First-principles data

Formula, Space group, Method, Remark, Computed excitonic binding energy entering the optical bandgap [eV]
Cd4SeS3, P-43m, the Wannier-Mott model (on r2SCAN's masses and permittivity), by the Wannier-Mott model, 0.04